{"compound": "O(2×1)/Mo(110) with threefold-hollow adsorption at θ_O = 0.5", "system": "surface Mo atom (bonded to 2 O and 10 Mo, and to O of the adsorbate; 1.1 Å below the adsorbate-free surface's top heavy atom; Mo-O 2.04 to 2.07 Å, Mo-Mo 2.60 to 3.16 Å, Mo-adsorbate O 2.34 Å; one of 2 alike) beside reacted hexafluoroacetylacetone (enol) (split into C5HF6O2 (on Mo) and H (on O)), at a coverage of 0.89/nm²", "method": "RPBE ΔSCF on r2SCAN+rVV10 geometries", "remark": "its lab check passed, but had no case like this; other products may be lower", "Mo 3d5/2 core-electron binding energy (CEBE) from EF on a scale anchored to one measured line [eV]": 228.24, "EB(Mo 3d5/2) − EB(substrate Mo 3d5/2) [eV]": 0.34}